DFT results

Q: What does r²SCAN+rVV10 give for In1 S1 Y3 (space group #63)?
A: The mean atoms-in-molecules (AIM) basin volume for Y is 20.1 Å3, the mean atoms-in-molecules (AIM) basin volume for In is 43.8 Å3 and the mean atoms-in-molecules (AIM) basin volume for S is 27.0 Å3.

Q: What does r²SCAN+rVV10 give for Ba2 In1 Sc1 Se5 (space group #36)?
A: The mean atoms-in-molecules (AIM) basin volume for Ba is 26.7 Å3, the mean atoms-in-molecules (AIM) basin volume for Sc is 11.4 Å3, the mean atoms-in-molecules (AIM) basin volume for In is 19.8 Å3 and the mean atoms-in-molecules (AIM) basin volume for Se is 34.7 Å3.

Task: estimate the r2SCAN meta-GGA result for CaPd3In6 (space group P21/m).
Answer: mean atoms-in-molecules (AIM) basin volume for Ca 14.3 Å3, mean atoms-in-molecules (AIM) basin volume for Pd 22.8 Å3 and mean atoms-in-molecules (AIM) basin volume for In 22.6 Å3

Task: estimate the r2SCAN meta-GGA result for Ba4 N4 Zr1 (space group #2).
Answer: mean atoms-in-molecules (AIM) basin volume for Ba 27.0 Å3, mean atoms-in-molecules (AIM) basin volume for Zr 14.0 Å3 and mean atoms-in-molecules (AIM) basin volume for N 20.3 Å3

Task: estimate the r2SCAN meta-GGA result for Ba1 Ga1 Pd1 Sn1 (space group #160).
Answer: mean atoms-in-molecules (AIM) basin volume for Ba 30.3 Å3, mean atoms-in-molecules (AIM) basin volume for Pd 24.4 Å3, mean atoms-in-molecules (AIM) basin volume for Ga 21.5 Å3 and mean atoms-in-molecules (AIM) basin volume for Sn 31.5 Å3

Task: estimate the r²SCAN+rVV10 result for C13H13N4O7P (space group P-1).
Answer: mean atoms-in-molecules (AIM) basin volume for C 10.7 Å3, mean atoms-in-molecules (AIM) basin volume for H 5.4 Å3, mean atoms-in-molecules (AIM) basin volume for P 3.2 Å3, mean atoms-in-molecules (AIM) basin volume for O 15.6 Å3 and mean atoms-in-molecules (AIM) basin volume for N 10.2 Å3

Task: estimate the r2SCAN meta-GGA result for Ag6 Hf1 Sc1 (space group #25).
Answer: mean atoms-in-molecules (AIM) basin volume for Sc 11.3 Å3, mean atoms-in-molecules (AIM) basin volume for Hf 14.6 Å3 and mean atoms-in-molecules (AIM) basin volume for Ag 19.7 Å3

Task: estimate the r2SCAN meta-GGA result for Ti4Rh5Ga (space group P4/mmm).
Answer: mean atoms-in-molecules (AIM) basin volume for Ti 9.4 Å3, mean atoms-in-molecules (AIM) basin volume for Rh 19.1 Å3 and mean atoms-in-molecules (AIM) basin volume for Ga 12.1 Å3

Task: estimate the r2SCAN meta-GGA result for Au4 In2 La1 Sc1 (space group #166).
Answer: mean atoms-in-molecules (AIM) basin volume for La 21.2 Å3, mean atoms-in-molecules (AIM) basin volume for Sc 10.7 Å3, mean atoms-in-molecules (AIM) basin volume for Au 25.1 Å3 and mean atoms-in-molecules (AIM) basin volume for In 19.5 Å3

Q: What does r²SCAN+U give for Fe1 Mg14 Ni1 O16 (space group #123)?
A: The mean atoms-in-molecules (AIM) basin volume for Mg is 4.5 Å3, the mean atoms-in-molecules (AIM) basin volume for Ni is 8.7 Å3, the mean atoms-in-molecules (AIM) basin volume for Fe is 9.0 Å3 and the mean atoms-in-molecules (AIM) basin volume for O is 13.7 Å3.

Q: What does r2SCAN meta-GGA give for Al5 Mg1 (space group #187)?
A: The mean atoms-in-molecules (AIM) basin volume for Mg is 7.1 Å3 and the mean atoms-in-molecules (AIM) basin volume for Al is 18.8 Å3.

Q: What does r2SCAN meta-GGA give for VRh8 (space group I4/mmm)?
A: The mean atoms-in-molecules (AIM) basin volume for V is 8.8 Å3 and the mean atoms-in-molecules (AIM) basin volume for Rh is 14.2 Å3.

Q: What does r2SCAN meta-GGA give for RhPtZn (space group Pm)?
A: The mean atoms-in-molecules (AIM) basin volume for Rh is 14.8 Å3, the mean atoms-in-molecules (AIM) basin volume for Pt is 17.1 Å3 and the mean atoms-in-molecules (AIM) basin volume for Zn is 10.2 Å3.

Q: What does r2SCAN meta-GGA give for Ti2CoAl3 (space group P63/mmc)?
A: The mean atoms-in-molecules (AIM) basin volume for Ti is 12.3 Å3, the mean atoms-in-molecules (AIM) basin volume for Co is 25.2 Å3 and the mean atoms-in-molecules (AIM) basin volume for Al is 12.9 Å3.

Task: estimate the r2SCAN meta-GGA result for NaMo6Se8 (space group R-3).
Answer: mean atoms-in-molecules (AIM) basin volume for Na 10.2 Å3, mean atoms-in-molecules (AIM) basin volume for Mo 14.1 Å3 and mean atoms-in-molecules (AIM) basin volume for Se 28.3 Å3

Q: What does r²SCAN+rVV10 give for C5H5N5O (space group #14)?
A: The mean atoms-in-molecules (AIM) basin volume for C is 7.5 Å3, the mean atoms-in-molecules (AIM) basin volume for H is 3.8 Å3, the mean atoms-in-molecules (AIM) basin volume for O is 17.3 Å3 and the mean atoms-in-molecules (AIM) basin volume for N is 14.1 Å3.

Q: What does r2SCAN meta-GGA give for Ag4 La5 Pd1 (space group #123)?
A: The mean atoms-in-molecules (AIM) basin volume for La is 24.4 Å3, the mean atoms-in-molecules (AIM) basin volume for Pd is 28.5 Å3 and the mean atoms-in-molecules (AIM) basin volume for Ag is 30.2 Å3.

Q: What does r2SCAN meta-GGA give for La3AuC (space group P21/m)?
A: The mean atoms-in-molecules (AIM) basin volume for La is 27.3 Å3, the mean atoms-in-molecules (AIM) basin volume for Au is 37.1 Å3 and the mean atoms-in-molecules (AIM) basin volume for C is 18.7 Å3.

Task: estimate the r2SCAN meta-GGA result for SrAu6Si2 (space group P4/mmm).
Answer: mean atoms-in-molecules (AIM) basin volume for Sr 17.2 Å3, mean atoms-in-molecules (AIM) basin volume for Au 20.5 Å3 and mean atoms-in-molecules (AIM) basin volume for Si 15.1 Å3

Task: estimate the r²SCAN+rVV10 result for Br1 O4 Pb1 Tc1 (space group #12).
Answer: mean atoms-in-molecules (AIM) basin volume for Pb 22.2 Å3, mean atoms-in-molecules (AIM) basin volume for Tc 11.3 Å3, mean atoms-in-molecules (AIM) basin volume for O 17.8 Å3 and mean atoms-in-molecules (AIM) basin volume for Br 37.7 Å3

Task: estimate the r2SCAN meta-GGA result for Ge2 Mn2 Yb1 (space group #139).
Answer: mean atoms-in-molecules (AIM) basin volume for Yb 16.6 Å3, mean atoms-in-molecules (AIM) basin volume for Mn 14.3 Å3 and mean atoms-in-molecules (AIM) basin volume for Ge 22.9 Å3

Q: What does r2SCAN meta-GGA give for O4 Pr4 Se3 (space group #38)?
A: The mean atoms-in-molecules (AIM) basin volume for Pr is 18.6 Å3, the mean atoms-in-molecules (AIM) basin volume for O is 14.7 Å3 and the mean atoms-in-molecules (AIM) basin volume for Se is 31.3 Å3.

Task: estimate the r2SCAN meta-GGA result for Hf2VGa2 (space group P4/mbm).
Answer: mean atoms-in-molecules (AIM) basin volume for Hf 15.9 Å3, mean atoms-in-molecules (AIM) basin volume for V 15.9 Å3 and mean atoms-in-molecules (AIM) basin volume for Ga 20.8 Å3

Task: estimate the r2SCAN meta-GGA result for C1 S1 Sc1 Y1 (space group #186).
Answer: mean atoms-in-molecules (AIM) basin volume for Y 13.9 Å3, mean atoms-in-molecules (AIM) basin volume for Sc 10.2 Å3, mean atoms-in-molecules (AIM) basin volume for C 19.6 Å3 and mean atoms-in-molecules (AIM) basin volume for S 25.4 Å3